{"compound": "beta-Si3N4", "system": "S(N), charge -2, spin 1/2, on the N site with 3 Si at a mean 1.74 Å, about C1 symmetry, nucleus: N with 3 Si at 1.71 to 1.80 Å, 1.8 Å from the atom with the most spin", "method": "r2SCAN on HSE06 geometries", "remark": "this charge is never the stable one; in a test radical the isotropic part was over 25% off the all-electron value", "isotropic hyperfine parameter A_iso of ¹⁴N [MHz]": 46.2, "b(¹⁴N) in A∥ = a + 2b [MHz]": 3.07}